Calculated properties

crystal, space group, case, theory, remark, result
3C-SiC, F-43m, "Cd on Si's site, charge -2, no free-carrier scattering, 1e20 defects/cm³", HSE06 (partly with r2SCAN force constants) + T-matrix and Boltzmann transport, "the same calculation in r2SCAN missed its lab check on dopants that give free carriers; the defect's scattering is probably a little low; may not be converged in the phonon mesh; from a small supercell, whose images affect the defect strongly", lattice thermal conductivity at 300 K (free paths limited by boundaries to 20 nm) 31.0 W/(m K); lattice thermal conductivity at 300 K (free paths limited by boundaries to 100 nm) 69.1 W/(m K); lattice thermal conductivity at 300 K (free paths limited by boundaries to 1000 nm) 110 W/(m K)
rocksalt magnesium oxide, -, "point defect Sb_{Mg}, charge +1, no free-carrier scattering, 1e20 defects/cm³", PBEsol (partly with r2SCAN force constants) + T-matrix and Boltzmann transport, the same calculation in r2SCAN missed its lab check on dopants that give free carriers; the defect's scattering is probably a little low, lattice thermal conductivity at 300 K (with only the defect's force-constant change) 41.2 W/(m K)
β-gallium oxide, "C2/m, monoclinic", "point defect Pt_{Ga}, octahedral Ga site, charge +1, no free-carrier scattering, 1e20 defects/cm³, averaged over directions", HSE06 (partly with r2SCAN force constants) + T-matrix and Boltzmann transport, the same calculation in r2SCAN missed its lab check on dopants that give free carriers; the defect's scattering is probably a little low, lattice thermal conductivity at 300 K (with only the defect's force-constant change) 15.4 W/(m K)
indium gallium zinc oxide, "R3m, rhombohedral", "point defect Cr_{In}, ordered model, neutral, 3 unpaired electrons, 1e20 defects/cm³", HSE06 (partly with r2SCAN force constants) + T-matrix and Boltzmann transport, "the same calculation in r2SCAN missed its lab check; leaves out scattering by the defect's spin or reorientation; the real, disordered material conducts heat much less well", lattice thermal conductivity at 300 K (perpendicular to c) 26.4 W/(m K); lattice thermal conductivity at 300 K (along c) 18.9 W/(m K)
diamond cubic silicon, "Fd-3m, cubic", "silicon vacancies, charge +2, no free-carrier scattering", r2SCAN + T-matrix and Boltzmann transport, "this method missed its lab check on dopants that give free carriers; the change in the bonds probably reaches beyond the atoms calculated; a lower structure may have been missed; this charge state may not be the stable one; rough, as an atom is too loosely held to be harmonic; sensitive to a small gap between the defect's levels", lattice thermal conductivity at 300 K (1e17 defects/cm³) 163 W/(m K); lattice thermal conductivity at 300 K (1e18 defects/cm³) 152 W/(m K); lattice thermal conductivity at 300 K (1e19 defects/cm³) 114 W/(m K); lattice thermal conductivity at 300 K (1e20 defects/cm³) 50.9 W/(m K)
wurtzite aluminum nitride, "P6_3mc, hexagonal", "point defect Ta_{i}, charge +5, no free-carrier scattering, 1e20 defects/cm³", PBEsol (partly with r2SCAN force constants) + T-matrix and Boltzmann transport, the same calculation in r2SCAN missed its lab check on dopants that give free carriers; the defect's scattering is probably a little low, lattice thermal conductivity at 300 K (perpendicular to c) 65.5 W/(m K); lattice thermal conductivity at 300 K (along c) 61.2 W/(m K)
α-alumina, "R-3c, rhombohedral", "point defect Ag_{Al}, charge -2, Ag relaxed off the site, no free-carrier scattering, 1e20 defects/cm³, averaged over directions", r2SCAN + T-matrix and Boltzmann transport, this method missed its lab check on dopants that give free carriers; the defect's scattering is probably a little low; may not be converged in the phonon mesh, lattice thermal conductivity at 300 K (with only the defect's force-constant change) 30.1 W/(m K)
cubic boron arsenide, -, "point defect Ga_{B}, neutral, 1e20 defects/cm³", r2SCAN + T-matrix and Boltzmann transport, this method missed its lab check, lattice thermal conductivity at 300 K (free paths limited by boundaries to 20 nm) 19.0 W/(m K); lattice thermal conductivity at 300 K (free paths limited by boundaries to 100 nm) 52.2 W/(m K); lattice thermal conductivity at 300 K (free paths limited by boundaries to 1000 nm) 107 W/(m K)
zincblende indium phosphide, -, "point defect Sb_{P}, neutral, 1e20 defects/cm³", HSE06 (partly with r2SCAN force constants) + T-matrix and Boltzmann transport, the same calculation in r2SCAN missed its lab check, lattice thermal conductivity at 300 K (with only the defect's mass change) 37.0 W/(m K); lattice thermal conductivity at 300 K (with only the defect's force-constant change) 52.2 W/(m K)
β-silicon nitride, "P6_3/m, hexagonal", "point defect C_{N}, 2c (on the threefold axis) N site, neutral, 1 unpaired electron, 1e20 defects/cm³, averaged over directions", HSE06 (partly with r2SCAN force constants) + T-matrix and Boltzmann transport, the same calculation in r2SCAN missed its lab check; leaves out scattering by the defect's spin or reorientation; this method makes the pure crystal's conductivity far too high, lattice thermal conductivity at 300 K (with only the defect's mass change) 203 W/(m K); lattice thermal conductivity at 300 K (with only the defect's force-constant change) 175 W/(m K)
zincblende Ge0.5Si0.5, -, "point defect Ca_{Ge}, ordered model, charge -2, Ca relaxed off the site, no free-carrier scattering, 1e20 defects/cm³", HSE06 (partly with r2SCAN force constants) + T-matrix and Boltzmann transport, "the same calculation in r2SCAN missed its lab check on dopants that give free carriers; from a small supercell, whose images affect the defect strongly; the real, disordered material conducts heat much less well", lattice thermal conductivity at 300 K (with only the defect's mass change) 106 W/(m K); lattice thermal conductivity at 300 K (with only the defect's force-constant change) 31.2 W/(m K)
wurtzite beryllium oxide, "P6_3mc, hexagonal", "point defect As_{O}, charge -1, no free-carrier scattering, 1e20 defects/cm³, averaged over directions", r2SCAN + T-matrix and Boltzmann transport, this method missed its lab check on dopants that give free carriers; the defect's scattering is probably a little low; the change in the bonds probably reaches beyond the atoms calculated, lattice thermal conductivity at 300 K (with only the defect's force-constant change) 180 W/(m K)
α-gallium nitride, -, "point defect O_{i}, charge -2, no free-carrier scattering, 1e20 defects/cm³, averaged over directions", r2SCAN + T-matrix and Boltzmann transport, this method missed its lab check on dopants that give free carriers; the defect's scattering is probably a little low, lattice thermal conductivity at 300 K (free paths limited by boundaries to 20 nm) 15.3 W/(m K); lattice thermal conductivity at 300 K (free paths limited by boundaries to 100 nm) 30.9 W/(m K); lattice thermal conductivity at 300 K (free paths limited by boundaries to 1000 nm) 54.2 W/(m K)
cubic diamond (carbon), -, "point defect O_{C}, charge -2, no free-carrier scattering, 1e20 defects/cm³", PBEsol (partly with r2SCAN force constants) + T-matrix and Boltzmann transport, "the same calculation in r2SCAN missed its lab check on dopants that give free carriers; from a small supercell, whose images affect the defect strongly", lattice thermal conductivity at 300 K (with only the defect's mass change) 1990 W/(m K); lattice thermal conductivity at 300 K (with only the defect's force-constant change) 706 W/(m K)
cubic gallium arsenide, -, "point defect P_{Ga}, neutral, 1e20 defects/cm³", r2SCAN + T-matrix and Boltzmann transport, this method missed its lab check, lattice thermal conductivity at 300 K (with only the defect's mass change) 38.0 W/(m K); lattice thermal conductivity at 300 K (with only the defect's force-constant change) 16.7 W/(m K)